{"compound": "AmZn5", "space_group": "P6/mmm", "method": "DFT (r2SCAN)", "E_f [eV per atom]": -0.26}
{"compound": "RbBaCrH6", "space_group": "F-43m, #216", "method": "DFT (r2SCAN)", "E_f [eV per atom]": -0.41}
{"compound": "Zr3Zn3Ga2", "space_group": "Cmcm, #63", "method": "DFT (r2SCAN)", "E_f [eV per atom]": -0.48}
{"compound": "YVFe4", "space_group": "F-43m, #216", "method": "DFT (r2SCAN)", "E_f [eV per atom]": 0.03}
{"compound": "SrPtBi2", "space_group": "Cmcm, #63", "method": "r2SCAN+rVV10", "E_f [eV per atom]": -0.62}
{"compound": "cobalt(II) hydroxide (Co(OH)2)", "space_group": "C2/m, #12", "expt.": "Co(OH)2 (P-3m1): formation enthalpy = -539.7 kJ/mol (298 K)", "method": "r2SCAN+U+rVV10", "E_f [eV per atom]": -1.14}
{"compound": "YCuSc4S8", "space_group": "R3m", "method": "DFT (r2SCAN)", "E_f [eV per atom]": -1.98}
{"compound": "CaAg2Ga6", "space_group": "Immm, #71", "method": "DFT (r2SCAN)", "E_f [eV per atom]": -0.14}
{"compound": "Y6HfS8", "space_group": "Fm-3m, #225", "method": "DFT (r2SCAN)", "E_f [eV per atom]": -2.22}
{"compound": "RbNbCl6", "space_group": "C2/c, #15", "method": "r2SCAN+rVV10", "E_f [eV per atom]": -1.83}
{"compound": "HfNbAl2", "space_group": "P4/mmm, #123", "method": "DFT (r2SCAN)", "E_f [eV per atom]": -0.38}
{"compound": "AgSn", "space_group": "P63/mmc, #194", "method": "DFT (r2SCAN)", "E_f [eV per atom]": 0.10}
{"compound": "CeCr2IO8", "space_group": "Cmmm", "method": "DFT (r2SCAN)", "E_f [eV per atom]": -1.84}
{"compound": "HfNbAu6", "space_group": "C2/m", "method": "DFT (r2SCAN)", "E_f [eV per atom]": -0.24}
{"compound": "HfZrPd", "space_group": "P4/nmm, #129", "method": "DFT (r2SCAN)", "E_f [eV per atom]": -0.50}
{"compound": "Mn2I3Cl", "space_group": "C2/m, #12", "method": "r2SCAN+U+rVV10", "E_f [eV per atom]": -1.02}
{"compound": "CaYAg6", "space_group": "C2/m, #12", "method": "DFT (r2SCAN)", "E_f [eV per atom]": -0.19}
{"compound": "La2Zn3In2", "space_group": "C2/m, #12", "method": "DFT (r2SCAN)", "E_f [eV per atom]": -0.48}
{"compound": "LiCe2TiO6", "space_group": "P21/c, #14", "method": "r2SCAN+U", "E_f [eV per atom]": -3.44}
{"compound": "K2PaV2O7", "space_group": "C2/m, #12", "method": "r2SCAN+U", "E_f [eV per atom]": -2.76}
{"compound": "Ba2Pt2In", "space_group": "Immm", "method": "DFT (r2SCAN)", "E_f [eV per atom]": -0.79}
{"compound": "Li2Ti2CoIrGe2", "space_group": "P-4m2, #115", "method": "DFT (r2SCAN)", "E_f [eV per atom]": -0.65}
{"compound": "ZrPdZnAl", "space_group": "F-43m, #216", "method": "DFT (r2SCAN)", "E_f [eV per atom]": -0.60}
{"compound": "SrTbCuTe3", "space_group": "Cmcm, #63", "method": "r2SCAN+rVV10", "E_f [eV per atom]": -1.42}
{"compound": "Hg2GeF8", "space_group": "C2/m, #12", "method": "DFT (r2SCAN)", "E_f [eV per atom]": -2.09}
{"compound": "ScTe2", "space_group": "Cmcm, #63", "method": "r2SCAN+rVV10", "E_f [eV per atom]": -1.14}
{"compound": "C2H6AlCl3Se", "space_group": "Pbcm, #57", "method": "r2SCAN+rVV10", "E_f [eV per atom]": -0.68}
{"compound": "TlAgTiF6", "space_group": "P3", "method": "DFT (r2SCAN)", "E_f [eV per atom]": -2.77}
{"compound": "TlGdW2O8", "space_group": "C2/c, #15", "method": "DFT (r2SCAN)", "E_f [eV per atom]": -2.57}
{"compound": "NiCu3", "space_group": "C2/m, #12", "method": "DFT (r2SCAN)", "E_f [eV per atom]": 0.03}
{"compound": "ScPtZn2", "space_group": "Pmmn", "method": "DFT (r2SCAN)", "E_f [eV per atom]": -0.76}
{"compound": "La2PtAu", "space_group": "Pmc21, #26", "method": "DFT (r2SCAN)", "E_f [eV per atom]": -1.08}